DFT-r2SCAN predicts that the (01-11) surface of CoZn2 (P-3m1) (slab: large) has an adsorption energy of O by r2SCAN of 0.16 eV.
r²SCAN+U+rVV10 predicts that Cu10Al11SiO23F (Pm) has a density of 4.95 g/cm³ and an energy above competing phases of 55 meV/atom.
DFT-r2SCAN gives MoOsBe (Ima2) a density of 13.35 g/cm³, an energy above competing phases of -39 meV/atom, a cohesive energy of 6.09 eV/atom and a states at Fermi level of 0.58 per eV per atom.
DFT-r2SCAN gives Tm3AsSe2 (Immm) a density of 8.97 g/cm³, an energy above competing phases of -2 meV/atom and a states at Fermi level of 0.36 per eV per atom.
DFT-r2SCAN predicts that the (4 1 0) face of zirconium monosilicide (ZrSi) (Pnma) has a work function of 4.12 eV.
r²SCAN+rVV10 gives Sr2Ru3O8 (C2/m) a bulk modulus of 131 GPa.
r²SCAN+D3 gives CoSbSe (Pmn2_1) a bulk modulus of 116 GPa.
DFT-r2SCAN predicts that the fergusonite lanthanum orthoniobate(0 1 0) surface (C2/c) (against: InP) has a semilocal ionisation energy of 7.15 eV and a semilocal electron affinity of 2.86 eV.